C3 Ge7 (Cm) by DFT (r2SCAN) -> mean distance from the Ge site to its first shell of neighbours 2.226 Å
CoAl2Ge2 (C2/m) by DFT (r2SCAN) -> mean distance from the Ge site to its first shell of neighbours 2.751 Å
Cl4 Ge2 H2 (P21/c) by r2SCAN+D3(BJ) -> mean distance from the Ge site to its first shell of neighbours 1.516 Å
Au6 Ge5 (C2/m) by DFT (PBEsol) -> mean distance from the Ge site to its first shell of neighbours 2.862 Å